DFT results

a-InGaZnO4 obtained at a quenching rate of 3 K ps⁻¹, In atom (neighbours O at 2.06, 2.07, 2.17, 2.21 and 2.49 Å; nearest metal Zn at 3.09 Å; 2.6 Å from the defect) at an O vacancy (charge +1; the missing O was bonded to 2 In, 1 Ga and 1 Zn; nearest metals Ga at 1.5 Å, Zn at 2.0 Å, In at 2.1 Å, In at 2.6 Å and Zn at 3.3 Å); DFT-r2SCAN (remark: not checked against measurements; a learned potential made the glass; this method's Ga and In couplings were 30 to 70% too small in two measured radicals; the isotropic part lacks core polarization; this form is never the stable one in HSE06); ¹¹⁵In Fermi contact hyperfine coupling: 78.6 MHz; smallest-magnitude principal value of the ¹¹⁵In hyperfine tensor: 75.1 MHz; second-strongest principal hyperfine coupling to the indium-115 nucleus: 76.1 MHz; ¹¹⁵In hyperfine interaction along the principal axis of strongest coupling: 84.5 MHz